Calculated properties

We ran rev-vdW-DF2 on an interstitial C atom beneath the RuAl(100) surface with Al termination (1.4 C atoms/nm², most stable site up to 2.15 Å deep) and found that its height of C above the clean surface's top atoms is -1.09 Å, its distance from C to the nearest Al is 2.00 Å, its distance from C to the nearest Ru is 2.04 Å and its Bader charge of C is -1.52 e.

We ran rev-vdW-DF2 on an interstitial C atom beneath the NiSi₂(111) surface with Si termination (2.0 C atoms/nm², most stable site up to 2.58 Å deep) and found that its height of C above the clean surface's top atoms is -0.30 Å, its distance from C to the nearest Si is 1.80 Å, its distance from C to the nearest Ni is 1.94 Å and its Bader charge of C is -1.63 e.

We ran rev-vdW-DF2 on stepped Ru(101̄5) with one Ru atom at a depth of 3.9 Å replaced by C (C relaxes off the site) and found that its height of C above the clean surface's top atoms is -2.37 Å, its displacement of C from the lattice site is 1.82 Å, its distance from C to the nearest Ru is 1.98 Å, its Bader charge of C is -0.68 e and its largest displacement of a host atom is 0.13 Å.

When the C adatom on the mixed Al/Ni-terminated NiAl(110) surface (1.4 C atoms/nm², most stable site) is calculated with rev-vdW-DF2, the height of C above the clean surface's top atoms is 0.30 Å, the distance from C to the nearest Ni is 1.82 Å, the distance from C to the nearest Al is 2.05 Å and the Bader charge of C is -1.76 e.

When atomic C on the Si-terminated tetragonal WSi2(112) surface (1.2 C atoms/nm², most stable site) is calculated with rev-vdW-DF2, the height of C above the clean surface's top atoms is 0.44 Å, the distance from C to the nearest Si is 1.79 Å, the distance from C to the nearest W is 2.12 Å and the Bader charge of C is -1.90 e.

When a substitutional C atom in the topmost atomic layer of the stepped Rh(211) surface (C relaxes off the site) is calculated with rev-vdW-DF2, the height of C above the clean surface's top atoms is -0.56 Å, the displacement of C from the lattice site is 1.90 Å, the distance from C to the nearest Rh is 1.92 Å, the Bader charge of C is -0.42 e and the largest displacement of a host atom is 0.12 Å.

When C/Mo(110) (1.8 C atoms/nm², most stable site) is calculated with rev-vdW-DF2, the height of C above the clean surface's top atoms is 1.13 Å, the distance from C to the nearest Mo is 1.98 Å and the Bader charge of C is -1.08 e.

When the C adatom on the mixed Co/Si-terminated CoSi(100) surface (1.3 C atoms/nm², most stable site) is calculated with rev-vdW-DF2, the height of C above the clean surface's top atoms is -0.12 Å, the distance from C to the nearest Si is 1.81 Å, the distance from C to the nearest Co is 1.96 Å and the Bader charge of C is -1.77 e.

We ran rev-vdW-DF2 on C_W in W(110) (site depth 2.2 Å) (C relaxes off the site) and found that its height of C above the clean surface's top atoms is -1.21 Å, its displacement of C from the lattice site is 1.41 Å, its distance from C to the nearest W is 2.08 Å, its Bader charge of C is -1.31 e and its largest displacement of a host atom is 0.42 Å.

We ran rev-vdW-DF2 on C in place of one Al atom 4.0 Å below the Al-terminated Al3Ti(110) surface (C relaxes off the site) and found that its height of C above the clean surface's top atoms is -2.57 Å, its displacement of C from the lattice site is 1.91 Å, its distance from C to the nearest Ti is 2.01 Å, its distance from C to the nearest Al is 2.09 Å, its Bader charge of C is -2.35 e and its largest displacement of a host atom is 0.18 Å.

When stepped Ir(211) with one Ir atom at a depth of 0.7 Å replaced by C (C relaxes off the site) is calculated with rev-vdW-DF2 (remark: metastable, as a structure with a displaced host atom lies over 1 eV lower), the height of C above the clean surface's top atoms is -2.00 Å, the displacement of C from the lattice site is 1.71 Å, the distance from C to the nearest Ir is 1.99 Å, the Bader charge of C is -0.50 e and the largest displacement of a host atom is 0.16 Å.

We ran rev-vdW-DF2 on a single C-for-Ni substitution 1.7 Å under the mixed Ni–Si termination of NiSi(111) (axes b < a < c, C relaxes off the site) and found that its height of C above the clean surface's top atoms is 0.31 Å, its displacement of C from the lattice site is 2.07 Å, its distance from C to the nearest Si is 1.80 Å, its Bader charge of C is -2.26 e and its largest displacement of a host atom is 0.60 Å.

When C_Ti in Ti(0001) (site depth 2.2 Å) is calculated with rev-vdW-DF2 (remark: magnetic, but relaxed without spin; a whole plane shifted sideways, so it may depend on the slab's size; metastable, as a structure with a displaced host atom lies over 1 eV lower), the height of C above the clean surface's top atoms is -2.39 Å, the displacement of C from the lattice site is 0.54 Å, the distance from C to the nearest Ti is 2.16 Å, the Bader charge of C is -1.87 e and the largest displacement of a host atom is 0.98 Å.

When the saddle point for C migration into the Al/Co-terminated (110) surface of CoAl (1.5 C atoms/nm², between its most stable site on the surface and that up to 2.15 Å deep) is calculated with rev-vdW-DF2, the height of C above the clean surface's top atoms is -0.44 Å, the distance from C to the nearest Co is 1.76 Å, the distance from C to the nearest Al is 1.98 Å and the Bader charge of C is -1.59 e.

When subsurface C interstitial in Pd(100) (1.6 C atoms/nm², most stable site up to 2.15 Å deep) is calculated with rev-vdW-DF2, the height of C above the clean surface's top atoms is -1.80 Å, the distance from C to the nearest Pd is 2.00 Å and the Bader charge of C is -0.28 e.